Computed values

* Ru (P6<sub>3</sub>/mmc), Te replacing Ru at the I<sub>2</sub> fault, (0001) plane,: RPBE on r²SCAN geometries (remark: not checked against measurements; the reference site may not be converged) E<sub>seg</sub> at the site nearest the fault plane, negative for binding -0.829 eV
* RuAl (Pm-3m), substitutional Zr on the Al sublattice at an anti-phase boundary on (110), 1/2[1-11] shift, after a sideways translation away from the ideal geometry: RPBE on r²SCAN geometries (remark: not checked against measurements) E<sub>seg</sub> at the site nearest the fault plane, negative for binding -0.106 eV
* GaAs (F-43m), Ca on Ga's site at the antiphase boundary on (110), after sliding sideways from the ideal structure, charge -1: PBEsol on rescaled r²SCAN geometries (VASP) (remark: not checked against measurements; the reference site may not be converged) E<sub>seg</sub> at the site nearest the fault plane, negative for binding 0.764 eV, segregation energy at the lowest-energy site near the fault (negative = bound) -0.241 eV
* SiC (F-43m), substitutional Pb on the Si sublattice at an anti-phase boundary on (110), after a lateral shift from the ideal structure, charge state 0: r²SCAN (remark: not checked against measurements; the reference site may not be converged) E<sub>seg</sub> at the site nearest the fault plane, negative for binding -0.282 eV, segregation energy at the lowest-energy site near the fault (negative = bound) -0.336 eV
* ZnTe (F-43m), Sb on Te's site at the intrinsic stacking fault on (111), charge -1: HSE06 on r²SCAN geometries (remark: not checked against measurements) dopant segregation energy at the site closest to the fault plane, taken from the side of the polar fault with the lower dopant energy, negative values meaning segregation is favored 0.023 eV, dopant segregation energy at the most favorable site near the fault, taken from the side of the polar fault with the lower dopant energy, negative values meaning segregation is favored 0.010 eV
* ZnO (P6<sub>3</sub>mc), Mg replacing Zn at the I<sub>2</sub> fault, (0001) plane,, charge state 0: r²SCAN (remark: not checked against measurements) E<sub>seg</sub> at the site nearest the fault plane, negative for binding 0.023 eV, segregation energy at the lowest-energy site near the fault (negative = bound) 0.001 eV, change in fault energy per 1% of sites, estimated for a dilute random solid solution 0.9 mJ/m²
* BN (F-43m), Ti_B at the (111) intrinsic stacking fault, charge state +1: HSE06 on r²SCAN geometries (remark: not checked against measurements) dopant segregation energy at the site closest to the fault plane, taken from the side of the polar fault with the lower dopant energy, negative values meaning segregation is favored -0.453 eV
* GaN (F-43m), Mg on Ga's site at the intrinsic stacking fault on (111), charge -1: PBEsol on r²SCAN geometries (remark: not checked against measurements) dopant segregation energy at the site closest to the fault plane, taken from the side of the polar fault with the lower dopant energy, negative values meaning segregation is favored 0.047 eV, dopant segregation energy at the most favorable site near the fault, taken from the side of the polar fault with the lower dopant energy, negative values meaning segregation is favored -0.005 eV
* P_Nb in NbSi<sub>2</sub>(10-12) (Si-terminated, site depth 3.3 Å), phosphorus relaxes away from the ideal site: BEEF-vdW on rescaled rev-vdW-DF2 geometries (remark: the same calculation in rev-vdW-DF2 missed its lab check on pure metals; metastable, as a structure with a displaced host atom lies lower; reference state: metastable, as a structure with a displaced host atom lies lower) segregation energy ΔE<sub>seg</sub> referenced to a like site 4.1 Å beneath the surface (negative values favour this site) -0.53 eV
* Cu (Fm-3m), hafnium on the copper sublattice at the γ<sub>us</sub> configuration for (110) slip by 1/2[1-10]: RPBE on r²SCAN geometries (remark: not checked against measurements; the reference site may not be converged) E<sub>seg</sub> at the site nearest the fault plane, negative for binding -0.185 eV, segregation energy at the lowest-energy site near the fault (negative = bound) -0.223 eV
* Pt (Fm-3m), cobalt on the platinum sublattice at the γ<sub>us</sub> configuration for (111) slip by 1/6[11-2]: r²SCAN (remark: not checked against measurements; this method probably overstates the magnetism) E<sub>seg</sub> at the site nearest the fault plane, negative for binding 0.153 eV, segregation energy at the lowest-energy site near the fault (negative = bound) -0.032 eV, change in fault energy per 1% of sites, estimated for a dilute random solid solution 2.0 mJ/m²
* Ge (Fd-3m), P_Ge at the (111) intrinsic stacking fault, net charge 0, dopant plus its carrier, as at high doping levels: HSE06 on r²SCAN geometries (VASP) (remark: not checked against measurements; the cell has little or no gap) E<sub>seg</sub> at the site nearest the fault plane, negative for binding -0.043 eV
* one W atom filling a single Si vacancy 0.6 Å beneath the Co/Si-terminated (100) facet of CoSi: RPBE on rescaled rev-vdW-DF2 geometries (remark: the same calculation in rev-vdW-DF2 missed its lab check on pure metals) segregation energy ΔE<sub>seg</sub> referenced to a like site 4.4 Å beneath the surface (negative values favour this site) -0.35 eV
* N substituting for one Si atom at a depth of 3.1 Å in Si-terminated PtSi(011), indexed with b < a < c, N off-site after relaxation: rev-vdW-DF2 (remark: this method missed its lab check on pure metals; a host atom moved far off its site; metastable, as the impurity lies lower away from the site; reference state: a whole plane shifted sideways, so it may depend on the slab's size) segregation energy ΔE<sub>seg</sub> referenced to a like site 5.1 Å beneath the surface (negative values favour this site) 0.03 eV
* O substituting for one Al atom at a depth of 2.9 Å in Al-terminated NiAl(100), oxygen relaxes away from the ideal site: BEEF-vdW on rescaled rev-vdW-DF2 geometries (remark: the same calculation in rev-vdW-DF2 missed its lab check on pure metals; run without spin, though it may be magnetic; metastable, as a structure with a displaced host atom lies lower) segregation energy ΔE<sub>seg</sub> referenced to a like site 5.7 Å beneath the surface (negative values favour this site) -1.30 eV
* Ag (Fm-3m), Sc_Ag at the (111) intrinsic stacking fault: r²SCAN (VASP) (remark: not checked against measurements) E<sub>seg</sub> at the site nearest the fault plane, negative for binding 0.006 eV, segregation energy at the lowest-energy site near the fault (negative = bound) 0.000 eV